Simulation summary

1. rhombohedral LiO6U2 (R3): r2SCAN+U formation energy -3.14 eV per atom
2. orthorhombic As3Ru3TiZr2 (Amm2): r²SCAN volume 15.9 Å³ per atom
3. orthorhombic C8NSc (Pmma): r²SCAN net magnetic moment 0.00 μB per atom
4. rhombohedral N2NaNb (R-3m): r²SCAN density 5.02 g/cm³, cohesive energy 5.26 eV/atom